Within DFT (LDA), trigonal NbS₆SbSr (space group P312, #149) is found to have a cell parameter a of 6.407 angstrom, a unit-cell edge length c of 6.093 angstrom, a ρ of 3.793 g cm⁻³, an average nearest-neighbor distance of 2.486 angstrom, a minimum first-shell distance around S of 2.418 angstrom and a maximum distance from S to its first-shell neighbors of 2.495 angstrom.